Simulation summary

Within optB88-vdW, CrNbTaN3 (Imm2) is found to have a calculated band gap of 0.00 eV.

BaNCTeCl (P21/m) was studied in PBE, where its lowest optical phonon frequency at Γ (imaginary shown as negative) equals 36.12 cm^-1, its average electronic part of the relative permittivity equals 3.847 and its zero-frequency electronic refractive index (directional average) equals 1.961.

In4Te2SeS (P3m1) (+0.5% uniaxial strain along [11-20]) was studied in PBE+D3, where its strain energy per atom equals 0.097 meV atom⁻¹ and its longitudinal stress in uniaxial tension (+) or compression (−) equals 0.211 GPa.

InAl7 (P4/mmm) was studied in PET-OMAD-S (machine-learned potential), where its formation energy from the elements equals 0.07 eV/atom.

Within r2SCAN, AlNiLa2O6 (C2/m) is found to have a hole eff. mass (directional harmonic avg.) of 2.436 m_e and a max. atomic spin moment m_s of 0.920 μB.

Within PBE, B2 RhY (Pm-3m) (remark: without LO-TO splitting) is found to have an ω_max(Γ) of 138 cm^-1.

Within PBE+D3(BJ), SnAl3 (I4/mmm) is found to have a calculated band gap of 0.00 eV.

VTaN2 (P4/mmm) was studied in r2SCAN, where its formation energy from the elements equals -1.20 eV/atom.

α-quartz SiO2 (P3221) was studied in WC (remark: doubtful: it includes the strain energy of another functional's geometry), where its energy relative to the C2221 phase equals 3.19 meV atom⁻¹.

Within PET-OMAD-S (machine-learned potential), ZrN (P63/mmc) is found to have a bulk elastic modulus of 224 GPa. Experimentally, ZrN (cubic rocksalt, Fm-3m) has a bulk modulus of 249 GPa.

Bi2Mg2Eu (P-3m1) was studied in PBEsol, where its formation energy from the elements equals -0.59 eV/atom.

Within PBE, ordered Ge1.5Si1.5N4 (Pm) (+1.5% biaxial (100) strain at constant perpendicular cell length) is found to have a nearest-neighbor distance averaged over all atoms of 1.787 Å, a shortest Ge–X distance (X in the first shell) of 1.842 Å and a longest Ge–X distance (X = first-shell neighbor) of 1.889 Å.

Within r2SCAN, PtTiSi (Pnma) (+2.4% biaxial (100) strain at constant perpendicular cell length) is found to have a strain energy per atom of 23.75 meV atom⁻¹ and a half-trace of the in-plane stress tensor (compression negative) of 10.36 GPa.

Within rev-vdW-DF2, Ge6S3SeTe2 (C2/m) is found to have a mean atomic volume of 23.4 Å3/atom.

Within PBE, BiAgO2 (R-3m) (+1.5% biaxial (0001) strain at constant perpendicular cell length) (remark: without LO-TO splitting) is found to have an ω_max(Γ) of 503 cm^-1.

ZnBeSe2 (P3m1) (+1.5% shear, axes [1-100] and [0001]) was studied in PBEsol (remark: without LO-TO splitting), where its ω_max(Γ) equals 507 cm^-1.